r2SCAN gives a (20-1)-oriented In2F3 surface (C2/m, no. 12) (top layer F, then In, from the bulk band edges) a CBM depth below vacuum of 3.75 eV.

r2SCAN predicts that the (001) surface of BaBi2F8 (C2/m) (ending in F over 2 F, from the bulk band edges) has a CBM depth below vacuum of 2.32 eV.

r2SCAN+U gives a (31-1)-oriented Mn3Ni2O8 surface (C2/m, no. 12) (top layer O, then MnO2, from the bulk band edges) a CBM depth below vacuum of 5.03 eV.

r2SCAN gives the (010) surface plane of barium zinc fluoride (BaZnF4) (Cmc21, no. 36) (top layer F, then F and Ba, from the bulk band edges) a CBM depth below vacuum of 2.20 eV.